{"compound": "NdCrS3", "space_group": "Pnma", "method": "r2SCAN", "Nd RMS displacement per axis at 0 K [angstrom]": 0.035, "Cr RMS displacement per axis at 0 K [angstrom]": 0.041, "S RMS displacement per axis at 0 K [angstrom]": 0.048}
{"compound": "trigonal RbFe(SO4)2", "space_group": "P-3", "method": "r2SCAN+U", "rms displacement of Rb along c at 298 K [angstrom]": 0.165, "√⟨u_⊥c²⟩ of Rb at 298 K [angstrom]": 0.134, "rms displacement of Fe along c at 298 K [angstrom]": 0.103, "√⟨u_⊥c²⟩ of Fe at 298 K [angstrom]": 0.081, "rms displacement of S along c at 298 K [angstrom]": 0.098, "√⟨u_⊥c²⟩ of S at 298 K [angstrom]": 0.081}
{"compound": "trigonal Li2ZrF6", "method": "r2SCAN", "rms displacement of Li along c at 298 K [angstrom]": 0.127, "√⟨u_⊥c²⟩ of Li at 298 K [angstrom]": 0.116, "rms displacement of Zr along c at 298 K [angstrom]": 0.069, "√⟨u_⊥c²⟩ of Zr at 298 K [angstrom]": 0.080, "rms displacement of F along c at 298 K [angstrom]": 0.105, "√⟨u_⊥c²⟩ of F at 298 K [angstrom]": 0.104}
{"compound": "monoclinic Sb2S3", "space_group": "P21/m", "method": "r2SCAN + SOC", "remark": "The undoped crystal's own electrons and holes change the coefficient by 10 μV/K or more up to 10¹⁸ per cm³ at 900 K, and the second set's often at heavier doping and lower temperature too. Those values hang on the gap, and on giving electrons and holes the same relaxation time. r2SCAN usually makes a gap too narrow. HSE06 gives these bands a gap of 1.41 eV", "intrinsic charge-carrier density (n_i, 600 K) [cm⁻³]": 2.9e+15, "intrinsic charge-carrier density (n_i, 900 K) [cm⁻³]": 2.2e+17}